PBEsol gives MoMn5 [C2/m] a mean distance from the Mn site to its first shell of neighbours of 2.603 Å.